Calculated properties

## gaseous CoCp(CO)(py), name: carbonyl(cyclopentadienyl)(pyridine)cobalt
ωB97M-V//ωB97X-D3(BJ) results
remark: a ground state's spin is unsure
E(singlet) − E(triplet): 0.05 eV

## gaseous Ru(CO)2(tBu-dad), name: dicarbonyl(1,4-di-tert-butyl-1,4-diazabutadiene)ruthenium
ωB97M-V//ωB97X-D3(BJ) results
remark: the singlet is spin-contaminated, so the true gap is probably about twice this; a ground state's spin is unsure
E(singlet) − E(triplet): 0.01 eV

## gaseous MnCp(CO)(N2), name: carbonyl(cyclopentadienyl)(dinitrogen)manganese
r2SCAN-D4//ωB97X-D3(BJ) results
remark: the singlet is spin-contaminated, so the true gap may differ much; a ground state's spin is unsure
E(singlet) − E(triplet): 0.25 eV

## gaseous NiH(dmamp), name: (1-dimethylamino-2-methyl-2-propoxo)hydridonickel
PBE0-D3(BJ)//ωB97X-D3(BJ) results
remark: the singlet is spin-contaminated, so the true gap may differ much
E(singlet) − E(triplet): 0.38 eV